a-HfO2 (6.7 F/nm²), Si atom (bonded to H and 3 C) of intact adsorbed SiHMe3, adsorbed at an areal density of 0.84/nm² / r²SCAN+rVV10 (remark: one small patch, and a learned potential made the glass; the surface is metastable, as it has a lower form) / bond length d(Si-H): 1.51 angstrom / bond length d(Si-C): 1.86 angstrom / z − z(top heavy atom of the adsorbate-free surface): -0.4 angstrom
Ge(100)-p(2×2) (clean, buckled dimers), Si atom (in C4H13N2Si; bonded to H and 2 N, and to Ge of the surface) of the adsorbed product of the step SiH(NMe2)3 → SiH(NMe2)2* + NMe2*, adsorbed at an areal density of 0.78/nm² / r²SCAN+rVV10 (remark: the product may have lower forms) / bond length d(Si-H): 1.48 angstrom / d_min(Si–N): 1.70 angstrom / d_max(Si–N): 1.89 angstrom / distance from adsorbate Si to the bonded surface Ge atom: 2.37 angstrom / z − z(top heavy atom of the adsorbate-free surface): 1.8 angstrom
bare β-Si3N4 (0001) surface, Si atom (in C2H7Si; bonded to H and 2 C, and to N of the surface) of reacted SiHMe3 (split into C2H7Si (on N and Si) and CH3 (on Si)), adsorbed at an areal density of 0.67/nm² / r²SCAN+rVV10 (remark: the surface is metastable, as it has a lower form; other products may be lower) / bond length d(Si-H): 1.60 angstrom / d_min(Si–C): 1.84 angstrom / d_max(Si–C): 1.85 angstrom / distance from adsorbate Si to the bonded surface N atom: 1.72 angstrom / z − z(top heavy atom of the adsorbate-free surface): 1.3 angstrom